Simulation summary

[transition-state theory on RPBE with r2SCAN+rVV10's prefactor] a single Zr adatom at a close-packed step of Mo(110) (remark: the same calculation in r2SCAN+rVV10 missed its lab check on barriers): per-path rate constant for adatom hopping on the terrace at 25 °C = 4.8e+07 s⁻¹, per-path rate constant for adatom hopping on the terrace at 100 °C = 3.9e+08 s⁻¹, per-path rate constant for adatom hopping on the terrace at 250 °C = 4.3e+09 s⁻¹, per-path rate constant for adatom hopping on the terrace at 400 °C = 1.6e+10 s⁻¹
[r2SCAN on r2SCAN+rVV10 geometries] H12Si108 model of a-Si:H with 10% H, reaction Si-Si + CH3OH → Si-OCH3 + H-Si of one molecule with one Si-Si bond, one scissile bond of 2.47 Å, chosen for a low-energy TS, Si under attack linked to 4 Si, leaving-group Si linked to 4 Si at 102°, 104° and 135° to the scissile bond (remark: the same calculation in r2SCAN+rVV10 missed its lab check on reaction energies; a learned potential made the glass; some cells of the glass have a lower form): net reaction energy E_rxn (reference: molecule in vacuum and empty glass matrix, negative values favorable) = 0.10 eV
[rev-vdW-DF2] P monomer on bare NiAl(110) (remark: the same calculation in r2SCAN+rVV10 missed its lab check on barriers): hopping barrier along the easiest diffusion direction = 0.645 eV
[r2SCAN ΔSCF on r2SCAN+rVV10 geometries] hydroxyl-covered wurtzite-type ZnO(0001) bearing 5.6 bridge-bonded OH groups per square nanometer, surface Zn atom (bonded to 4 O; 1.3 Å below the adsorbate-free surface's top heavy atom) beside the adsorbed product of the step O-H* + Sn(OMe)4 → O-Sn(OMe)3* + MeOH, surface coverage 0.92 nm⁻² (remark: its lab check passed, but had no case like this; the slab has an unscreened polarization field; the slab's own field lowers the top's lines by roughly 0.2 eV against the substrate's; the product may have lower forms): Zn 2p3/2 CLS relative to the substrate component = 0.69 eV, initial-state contribution to the Zn 2p3/2 core-level shift relative to the substrate peak = 0.52 eV